First-principles data

formula, space group, case, theory, result
L12 Pd3Fe, Pm-3m, "Cr substituting for Fe, 1 in 8", LDA (VWN), mean density of states in a window of roughly ±0.4 eV centred on EF 1.103 states/eV per atom; spin polarisation near the Fermi level -30.74 %; total magnetic moment per cell 33.2 μ_B; largest atomic spin magnetic moment 3.322 μ_B
MoTiS4, P-6m2, "neutral Vac_S (next to 3 Mo), supercell of 24 atoms", DFT-LDA, mean density of states in a window of roughly ±0.4 eV centred on EF 0.327 states/eV per atom
Mn2Cu2AsSb, P4mm, "neutral As_Sb, supercell of 24 atoms", GGA-PBEsol, mean density of states in a window of roughly ±0.4 eV centred on EF 0.444 states/eV per atom; spin polarisation near the Fermi level 0.69 %; total magnetic moment per cell 0.648 μ_B; largest atomic spin magnetic moment 3.353 μ_B
NbTi4N5, R-3m, "O_N (site 2 of 3), doped with 6.67% oxygen", GGA-PBE, mean density of states in a window of roughly ±0.4 eV centred on EF 0.426 states/eV per atom